Q: What does optB88-vdW//r²SCAN+rVV10 give for the reaction O-[C2H6ClSi]* + Ru(EtCp)2 → O-Ru(EtCp)* + [C2H6ClSi]EtCp (Ru(EtCp)2 = bis(ethylcyclopentadienyl)ruthenium) at a full inhibitor layer of dichlorodimethylsilane (bound by SiMe2Cl2 + H* → SiC2H6Cl* + HCl; 2.8 per nm²), less one molecule per cell, on amorphous SiO2 with 4.1 OH/nm² (1.45 nm² cell) (remark: not checked against measurements; from a constrained structure, not a true saddle; one patch of a glass that a learned potential made; the slab has a lower form)?
A: The transition-state energy (relative to the separated reactants) is 1.79 eV and the activation barrier (from the adsorbed state) is 2.94 eV.

Q: What does r²SCAN+rVV10 give for the reaction Ru(EtCp)(dmpd) → Ru(dmpd)* + EtCp* (Ru(EtCp)(dmpd) = (2,4-dimethylpentadienyl)(ethylcyclopentadienyl)ruthenium) on bare W(110) (1.13 nm² cell) (remark: this method missed its lab check on barriers; a higher saddle may lie on the way; crowded by its periodic images; the saddle may be that of another motion)?
A: The transition-state energy (relative to the separated reactants) is -3.31 eV.

Q: What does optB88-vdW//r²SCAN+rVV10 give for the reaction ZnEt2 → ZnEt* + Et* (ZnEt2 = diethylzinc) at a full inhibitor layer of aniline (bound by aniline → C6H6N* + ½ H2; 2.6 per nm²), less one molecule per cell, on bare Mo(110) (1.54 nm² cell) (remark: not checked against measurements; from a constrained structure, not a true saddle)?
A: The transition-state energy (relative to the separated reactants) is -1.50 eV, the activation barrier (from the adsorbed state) is 0.11 eV and the shift of the transition-state energy by the inhibitor (inhibited less uninhibited surface, each at its best site) is 0.16 eV.

Q: What does optB88-vdW//r²SCAN+rVV10 give for the reaction Hf(OtBu)4 → Hf(OtBu)3* + OtBu* (Hf(OtBu)4 = tetrakis(tert-butoxo)hafnium) at a full inhibitor layer of trimethoxy(propyl)silane (bound by Si(nPr)(OMe)3 → SiC6H15O3* + ½ H2; 1.9 per nm²) on clean ruthenium (0001) surface (1.57 nm² cell) (remark: not checked against measurements; from a constrained structure, not a true saddle; the inhibitors move aside, over an unknown barrier)?
A: The transition-state energy (relative to the separated reactants) is 2.89 eV, the activation barrier (from the adsorbed state) is 4.22 eV and the shift of the transition-state energy by the inhibitor (inhibited less uninhibited surface, each at its best site) is 4.81 eV.

Task: estimate the ωB97M-V//r²SCAN+rVV10 result for the reaction [C2H3O2]* + Hf(OtBu)4 → OtBu* + [C2H3O2]Hf(OtBu)3 (Hf(OtBu)4 = tetrakis(tert-butoxo)hafnium) at a full inhibitor layer of acetic acid (bound by AcOH + NH2* → C2H3O2* + NH3; 4.3 per nm²) on a-Si3N4 with 4.3 NH2/nm² and 4.3 NH/nm² (1.16 nm² cell) (remark: not checked against measurements; a higher saddle may lie on the way; from a constrained structure, not a true saddle; its edge-sharing tetrahedra may be unusually reactive; one patch of a glass that a learned potential made; the slab has a lower form).
Answer: transition-state energy (relative to the separated reactants) 1.50 eV

Q: What does HSE06-D3(BJ)//r²SCAN+rVV10 give for the reaction O-H* + Hf(NMe2)4 → O-Hf(NMe2)3* + HNMe2 (Hf(NMe2)4 = tetrakis(dimethylamido)hafnium) at a full inhibitor layer of trimethoxy(propyl)silane (bound by Si(nPr)(OMe)3 + H* → SiC5H13O2* + CH4O; 1.6 per nm²) on amorphous Ta2O5 with 4.7 OH per nm² (1.27 nm² cell) (remark: not checked against measurements; one patch of a glass that a learned potential made; other bonds change too; the slab has a lower form)?
A: The transition-state energy (relative to the separated reactants) is -1.47 eV, the reaction energy (from the separated reactants to the adsorbed products) is -2.07 eV and the reaction energy (from the separated reactants to the separated products) is -1.81 eV.

Task: estimate the ωB97M-V//r²SCAN+rVV10 result for the reaction SiH2(g) → SiH2* (addition to dangling bonds; the Si atom bridges the two sites) at two neighbouring atoms of a step's edge (bare C and bare C) on stepped (0001) surface of 4H-SiC (bilayer step height), all other surface sites capped by H (2.62 nm² cell) (remark: r2SCAN+rVV10 missed its lab check on barriers; a lower path may exist; a spin crossing wasn't calculated; a structure isn't fully relaxed).
Answer: transition-state energy (relative to the separated reactants) -3.72 eV

Task: estimate the rev-vdW-DF2 on r²SCAN+rVV10 geometries result for the reaction B-O + H2 → B-H + H-O of one molecule with one B-O bond in B/P co-doped amorphous silica (3 B and 2 P per 14 Si, Si28B6P4O75 supercell) (at one 1.37 Å bond picked for a low transition state, with the attacked B bonded to 3 O, and the leaving O to 1 B and 1 Si at an angle of 129° to the bond) (remark: barely checked against measurements; the glass is a bond-switching model; probably about 0.2 eV too low, to judge by coupled cluster on molecules; the highest of 2 saddles).
Answer: transition-state energy (relative to the free gas and the empty glass) 1.76 eV and activation barrier (from the molecule's lowest state beside the bond) 1.29 eV

Q: What does r²SCAN+rVV10 give for the reaction O-H* + HfI4 → O-HfI3* + HI (first ligand exchange) on (0001)-oriented α-Al2O3 with a hydroxylated surface, 15.3 bridge-bonded OH per nm² (1.37 nm² cell) (remark: this method missed its lab check on barriers; a lower path may exist)?
A: The transition-state energy (relative to the separated reactants) is -1.11 eV and the reverse barrier (from the adsorbed products) is 0.81 eV.

Q: What does r²SCAN+rVV10 give for the reaction Hf(NMe2)4 → C8H23HfN4* + H* (by C-H scission; Hf(NMe2)4 = tetrakis(dimethylamido)hafnium) at a full inhibitor layer of bis(dimethylamino)dimethylsilane (bound by SiMe2(NMe2)2 → SiC6H17N2* + ½ H2; 1.2 per nm²) on clean platinum (111) surface (1.67 nm² cell) (remark: not checked against measurements; an unconfirmed saddle; other bonds change too)?
A: The transition-state energy (relative to the separated reactants) is -0.98 eV, the activation barrier (from the adsorbed state) is 0.66 eV and the shift of the transition-state energy by the inhibitor (inhibited less uninhibited surface, each at its best site) is 2.54 eV.

Q: What does rev-vdW-DF2 on r²SCAN+rVV10 geometries give for the reaction Si-N + H2 → Si-H + H-N of one molecule with one Si-N bond in hydrogenated amorphous silicon nitride (SiN:H) with 20% H (modelled as Si44N62H26) (at one 1.75 Å bond picked for a low transition state, with the attacked Si bonded to 4 N, and the leaving N to 3 Si at angles of 116° and 133° to the bond) (remark: barely checked against measurements; the glass is a bond-switching model; other bonds change too; probably about 0.2 eV too low, to judge by coupled cluster on molecules; the attacked bond doesn't fully break)?
A: The transition-state energy (relative to the free gas and the empty glass) is 1.29 eV and the activation barrier (from the molecule's lowest state beside the bond) is 1.19 eV.

Task: estimate the r²SCAN on r²SCAN+rVV10 geometries result for the reaction Si-N + NH3 → Si-NH2 + H-N of one molecule with one Si-N bond in Si-rich a-SiN:H with 13 at.% H (Si52N56H16 model) (at one 1.78 Å bond picked as typical, with the attacked Si bonded to 3 N and 1 Si, and the leaving N to 3 Si at angles of 116° and 122° to the bond) (remark: barely checked against measurements; the glass is a bond-switching model; probably about 0.2 eV too low, to judge by coupled cluster on molecules; the attacked bond doesn't fully break).
Answer: transition-state energy (relative to the free gas and the empty glass) 2.20 eV and activation barrier (from the molecule's lowest state beside the bond) 2.56 eV